Calculated properties

cubic AgCa2In (space group Fm-3m) by GGA-PBEsol -> lattice constant a 7.446 angstrom, theoretical density 4.873 g/cm3, avg. NN distance rNN 3.224 angstrom, minimum distance between any two atoms 3.224 angstrom